crystal & case & theory & remark & core-level Cl 2p3/2 binding energy (from the vacuum level of the adsorbate-free surface, calibrated to one measured line) [eV] \\
\hline
Si$_{0.5}$Ge$_{0.5}$(100)-(2×1) slab whose dimer atoms each carry one H & Cl atom (in Cl5Si2; bonded to Si; one of 5 alike) of the adsorbed product of the step Si-H* + Si2Cl6 → Si-Si(SiCl3)Cl2* + HCl (SiCl3 = trichlorosilyl), 0.82 nm⁻² coverage & r2SCAN ΔSCF on r2SCAN+rVV10 geometries & its lab check passed, but had no case like this; one random arrangement of the alloy; the product may have lower forms & 204.90 \\